With r²SCAN, we obtain for orthorhombic AgInTeS in I212121 a crystal density of 5.487 g/cm^3, an average nearest-neighbor distance ⟨dNN⟩ of 2.600 angstrom, a lattice constant a of 6.082 angstrom, a lattice constant b of 6.323 angstrom, a unit cell dimension c of 12.03 angstrom and an average nearest-neighbor distance around Te (CN = 4) of 2.794 angstrom.
With LDA, we obtain for the (110) face of cubic SrLaCoH6 in F-43m (7.7 Å slab) a WF of 3.0 eV.
With r2SCAN+SOC, we obtain for the (001) surface of Sr4Au2N in I4/mmm (15.7 Å film) (remark: doubtful: it includes the strain energy of another functional's geometry) a surface energy of 0.4 J/m².
Calculations on the (100) face of tetragonal CaCo2As2 in P4/nmm (4.0 Å slab) with optPBE-vdW (remark: doubtful: it includes the strain energy of another functional's geometry) yield a surface energy of 0.8 J/m².
With PBEsol, we obtain for cubic Cs2CdNiF6 in Fm-3m (remark: not the ground state) a B0 of 72 GPa.
Calculations on In substituting for Al (site 1 of 7) in GaAl7N7As in Pm (1 in 14) with revTPSS (remark: doubtful: it includes the strain energy of another functional's geometry) yield a substitution energy of 2.8 eV.
With LDA+U, we obtain for the (100) surface of Gd2Te3 in Pnma (11.9 Å film) (remark: doubtful: it includes the strain energy of another functional's geometry) a surface energy of 0.6 J/m².
Calculations on Bi substituting for Si (site 1 of 3) in Co6HfZr2Si6 in I4/mmm (4.17% Bi) with r²SCAN yield a lattice constant a of 3.732 angstrom, a unit cell dimension c of 28.99 angstrom, an avg. dopant–NN distance (5 neighbors) of 2.466 angstrom and a relative variation of the volume per atom of 1.870 %.
With HSE06, we obtain for the (010) surface of Li5ReN4 in Pmmn (6.7 Å film) a calculated bandgap of 3.3 eV.
Calculations on Ca4Zn2Cd2As3P in Pm with MACE-MPA-0 (machine-learned potential) yield a volume of 25 Å^3/atom.
With PBEsol, we obtain for orthorhombic RhPtGe2 in Pmn21 a B0 of 177 GPa.
Calculations on monoclinic V11Fe in C2/m with r²SCAN yield a lattice constant a of 7.260 angstrom, a lattice constant b of 12.43 angstrom and a unit cell dimension c of 4.202 angstrom.
With PBEsol, we obtain for the (10-10) face of rhombohedral ScZr3Ru4 in R-3m (5.3 Å slab) a calculated bandgap of 0.0 eV.
With HSE06, we obtain for the point defect Sb_Te in rhombohedral CsAcTe2 in R-3m (Sb doping level: 25%) (remark: doubtful: the moment doesn't fit the electron count, so bands are partly filled on this k-mesh) a calculated largest eigenvalue gap in the neighborhood of the Fermi level of 0.900 eV, a calculated HOMO-LUMO energy gap ΔEHL of 0.000 eV, a net spin magnetic moment per cell of 0.778 μB and a highest spin moment of any atom of 0.553 μB.
With PBEsol+DMFT, we obtain for a neutral O vacancy (next to 1 Mo and 1 Nb) in VNbMo2O10 in P4mm (28-atom cell) a largest persistent d-electron local moment in the paramagnet of 0.739 μB and a largest instantaneous d-shell magnetic moment of 1.645 μB.
Calculations on orthorhombic Cd4SSe2Te in Amm2 with HSE06 yield a calculated bandgap of 1.2 eV.